First-principles data

crystal	system	functional	remark	result
amorphous Ga-Zn oxide (Ga:Zn = 1:1)	O atom (bonded to 2 Ga and 1 Zn; to 2 Ga and 2 Zn without the defect; 2.59 Å from the defect) at an O vacancy holding two H (charge 0; as two H on metals; the missing O was bonded to 2 Ga and 1 Zn; nearest metals Ga at 1.8 Å, Zn at 1.9 Å, Ga at 2.2 Å, Zn at 3.2 Å and Ga at 3.2 Å)	LAK on r²SCAN geometries	such values missed their lab check; a learned potential made the glass	C_Q(¹⁷O) 4.35 MHz
F in place of one N atom 4.3 Å below the TiN(100) surface	-	RPBE on rescaled rev-vdW-DF2 geometries	the same calculation in rev-vdW-DF2 missed its lab check on pure metals	substitution energy (F taken from gaseous HF minus ½ H2, N returned to gaseous NH3 minus 3/2 H2) 1.44 eV